Computed values

1,5-cyclooctadiene adsorbed on α-cristobalite SiO2(101) with 4.9 single silanols per nm², coverage 0.61 per nm², intact by r2SCAN+rVV10 → adsorption-induced deformation energy of the surface 0.18 eV, adsorbate contribution to the deformation energy 0.01 eV, interaction energy between the distorted adsorbate and distorted surface -0.95 eV, non-local van der Waals contribution to the adsorption energy -0.37 eV